DFT results

At the PBEsol level, a (101̄0)-oriented YAl₂N₃ surface (space group No. 164) (t_film = 13.4 Å) shows an electron affinity (EA) of 2.09 eV.
At the rigid-ion Morse (force field) level, Al₄SiO₈ (space group No. 12) (remark: without LO-TO splitting) shows a highest optical phonon frequency at Γ of 971 cm-1.
At the PBE level, a (100)-oriented beta-NaFeO2-type zinc germanium nitride surface (t_film = 11.0 Å) shows a surface formation energy of 1.52 J/m².
At the PET-OMat-S+D3(BJ) (machine-learned potential) level, a (100)-oriented niobium diarsenide surface (space group No. 12) (t_film = 12.3 Å) shows a surface formation energy of 1.74 J/m².